Computed values

Pt3S2Se4, two-dimensional (2D) nanosheet; HSE06; computed band gap 2.05 eV
MoIr3 [P63/mmc], (0001) surface, 6.6 Å film; optB88-vdW; computed band gap 0.00 eV
InLaOSe2 [#39]; HISS; computed band gap 2.30 eV
ScAg4 intermetallic [#87]; HSE06; computed band gap 0.00 eV